crystal & space group & case & functional & remark & computed energy band gap [eV] & observed \\
\hline
TeSe2 & C2/m, #12 & - & rVV10 & doubtful: the gap is so narrow that the bands may be crossed or inverted & 0.0 & - \\
Mg2HfZrCu4 & P4/mmm & - & HSEsol+SOC & - & 0.0 & - \\
Ta10MoW & C2/m & -0.75% biaxial strain in the (001) plane & LDA & - & 0.0 & - \\
rubidium tellurite & P321, #150 & +1.5% (0001) biaxial strain & HISS & - & 5.3 & - \\
In2GaBSb2P2 & Pmm2, #25 & - & PBEsol & - & 0.0 & - \\
HfFeIrZn & F-43m, #216 & - & r2SCAN & - & 0.0 & - \\
Ti5VAl2C4 & P-3m1 & - & PBEsol & - & 0.0 & - \\
LiHgN & R3m, #160 & - & HSE06 & - & 0.0 & - \\
molybdenum diarsenide & C2/m, #12 & +0.8% (001) biaxial strain & SCAN+rVV10 & - & 0.0 & unstrained MoAs2 (C2/m): band gap 0 eV (a metal, no gap) \\
Zn3Se2Te & P3m1 & - & sX-LDA & - & 1.3 & - \\
orthorhombic lanthanum lutetium oxide & - & uniaxially strained by -1% along [100] & HSEsol & - & 6.2 & unstrained LaLuO3 (perovskite, Pnma): optical gap 5.6 eV \\
GeS2 & I-42d & +3% biaxial strain in the (001) plane, other dimensions held & HISS & - & 4.4 & unstrained GeS2 (amorphous, glass): optical gap 3.2 eV (approximate) \\